Calculated properties

| Compound | Space group | System | Functional | Remark | Result |
|---|---|---|---|---|---|
| orthorhombic InAlAsBi | Pmm2, no. 25 | +2.4% shear strain between [010] and [001] | RPBE | - | energy relative to the unstrained structure 1.625 meV/atom; shear component of the stress tensor 0.668 GPa |
| tetragonal SnSiGe<sub>2</sub> | P-4m2, no. 115 | +1.5% biaxial strain in the (100) plane | GFN1-xTB (tight binding) | - | energy relative to the unstrained structure 4.241 meV/atom; half-trace of the in-plane stress tensor (compression negative) 1.744 GPa |
| cubic Ta<sub>6</sub>GeSi | Pm-3, no. 200 | +1% biaxial strain in the (110) plane | SevenNet-0 (machine-learned potential) | - | energy relative to the unstrained structure 2.657 meV/atom; half-trace of the in-plane stress tensor (compression negative) 2.509 GPa |
| rhombohedral CdMgSTe | R3m, no. 160 | -0.5% biaxial strain in the (11-20) plane | PBE | - | energy relative to the unstrained structure 0.406 meV/atom; half-trace of the in-plane stress tensor (compression negative) -0.359 GPa |
| β-manganese(IV) oxide | - | +2.4% biaxial strain in the (001) plane, other dimensions held | PBEsol | doubtful | energy relative to the unstrained structure 17.00 meV/atom |
| orthorhombic PbMgS<sub>2</sub> | Pmmn, no. 59 | +2% uniaxial strain along [100], other dimensions held | PBEsol | - | energy relative to the unstrained structure 2.989 meV/atom; uniaxial stress (tension positive) 2.238 GPa |
| tetragonal CaTiO3 | I4/mcm | -2% uniaxial strain along [110] | rigid-ion Morse (force field) | - | energy relative to the unstrained structure 3.223 meV/atom; uniaxial stress (tension positive) -4.671 GPa |
| Mg3ZnSn2O8 | R-3m | +1.6% uniaxial strain along [0001] | PET-OMat-S (machine-learned potential) | - | energy relative to the unstrained structure 2.032 meV/atom; uniaxial stress (tension positive) 3.492 GPa |
| wurtzite aluminium antimonide | P6<sub>3</sub>mc, no. 186 | -2% biaxial strain in the (10-10) plane | PBEsol | - | energy relative to the unstrained structure 8.481 meV/atom; half-trace of the in-plane stress tensor (compression negative) -2.258 GPa |
| Heusler AuCuZn2 | Fm-3m | +1% uniaxial strain along [111] | PBE | doubtful | energy relative to the unstrained structure -0.016 meV/atom; uniaxial stress (tension positive) 0.650 GPa |
| cubic titanium(IV) oxide | Fd-3m, no. 227 | -2.4% biaxial strain in the (001) plane | GFN1-xTB (tight binding) | - | energy relative to the unstrained structure 4.479 meV/atom; half-trace of the in-plane stress tensor (compression negative) -1.415 GPa |
| Na3H6TaO7 | R3 | +0.8% biaxial strain in the (0001) plane | PET-MAD-S 1.6+D3(BJ) (machine-learned potential) | - | energy relative to the unstrained structure 0.315 meV/atom; half-trace of the in-plane stress tensor (compression negative) 0.651 GPa |